First-principles data

hexagonal Ag-Cu-In compound AgCuIn [P-6m2] was studied in DFT-r2SCAN, where its E_form equals 0.08 eV atom⁻¹.
Within DSH, monoclinic magnesium mercury selenide (MgHgSe2) [C2/c] is found to have a theoretical band gap E_g of 2.25 eV.